Zn$_3$Al (space group C2/m) (+2% biaxial strain in the (010) plane, other dimensions held) was studied in HSE (remark: doubtful), where its strain energy E$_s$ equals 6.193 meV per atom.

γ-GaSe (space group R3m) (+2.4% uniaxial strain along [1-100], other dimensions held) was studied in rev-vdW-DF2, where its strain energy E$_s$ equals 3.871 meV per atom and its σ (uniaxial, tension positive) equals 2.054 GPa.

Ba$_2$AlNbO$_6$ (space group Fm$\bar{3}$m) (+2% uniaxial strain along [111]) was studied in GGA-PBEsol, where its strain energy E$_s$ equals 4.659 meV per atom and its σ (uniaxial, tension positive) equals 5.915 GPa.

Mg3ZnSeTe3 (space group Cm) (+1.5% biaxial strain in the (100) plane, other dimensions held) was studied in GGA-PBEsol, where its strain energy E$_s$ equals 3.884 meV per atom and its ⟨σ$_∥$⟩ (tension positive) equals 1.335 GPa.